Simulation summary

Ru–Tl pair (neutral atoms, isolated), b = 0 trajectory on the lowest electronic state found, as a function of relative translational energy by scalar-relativistic CCSD(T) (remark: not checked against measurements; lacks spin-orbit coupling, which matters here; less sure, as one determinant describes the pair poorly) => distance of closest approach (at 10 eV) 1.775 Å, distance of closest approach (at 30 eV) 1.535 Å